DFT results

CdCl2-type NiI2 (R-3m, no. 166), sheet, 1-layer-thick film / LDA (remark: not the ground state) / electron affinity: 5.10 eV
(11-20)-oriented KO3Br surface (R3m, no. 160), thickness t = 11.8 Å / WC / ionisation energy: 6.52 eV
NiAl (R-3m) / GGA-PBE / density of states N(E) averaged over approximately EF ± 0.4 eV: 0.441 states/eV per atom / direction-averaged Drude plasma frequency: 7.173 eV / ωp (basal plane): 7.194 eV / intraband plasma frequency ωp (E ∥ c): 7.129 eV / direction-averaged ρλ: 7.342 10⁻¹⁶ Ω m² / in-plane ρ0 × λ (⊥ c): 7.297 10⁻¹⁶ Ω m²
MnFeB2 (manganese iron boride) (Pmn21, no. 31), (100)-oriented surface, thickness t = 7.4 Å / GGA-PBEsol / surface formation energy: 3.51 J/m^2